Simulation summary

Formula, Symmetry, Case, Theory, Remark, Result
LiTaO3, "R3c, #161", "LiNbO3 structure, under uniaxial tensile stress along [10-11]", r²SCAN, past the first instability in r2SCAN, smallest Christoffel matrix eigenvalue ρv² over all directions at 15% tensile strain -11.7 GPa; smallest Christoffel matrix eigenvalue ρv² over all directions at 17.5% tensile strain -22.3 GPa
amorphous indium gallium zinc oxide with an atomic ratio of In:Ga:Zn = 2:1:2, -, "Zn atom (bonded to 5 O; to 4 O without the defect; 3.77 Å from the defect) at interstitial H (charge -1; as a hydroxyl; nearest metals Zn at 2.3 Å, In at 2.5 Å, Zn at 2.5 Å, In at 2.6 Å and Ga at 2.7 Å)", r²SCAN, "such values missed their lab check; a learned potential made the glass; it may ionize in a larger cell; metals trap two of the electrons, and in HSE06 such forms are almost never as stable as charge +1; includes a lasting rearrangement of the glass", ⁶⁷Zn quadrupole coupling constant (C_Q) -15.5 MHz; EFG tensor asymmetry 0.42